Calculated properties

Task: estimate the DFT (r2SCAN) result for an O atom (bonded to 3 In; 3.84 Å from the defect) at interstitial H (charge +1; as a hydroxyl; nearest metals Ga at 2.6 Å, In at 2.8 Å, Ga at 2.9 Å, Zn at 3.0 Å and Zn at 3.4 Å) in underdense amorphous InGaZnO4 of density 4.75 g/cm³ (remark: not checked against measurements; a learned potential made the glass; without the cell's charged background, about 0.2 eV higher per unit of positive charge; with the core hole its sign may differ).
Answer: initial-state chemical shift of the O 1s binding energy from its mean in the defect-free film -0.07 eV and initial-state O 1s core-level shift (CLS) from the same atom's binding energy in the pristine structure 0.24 eV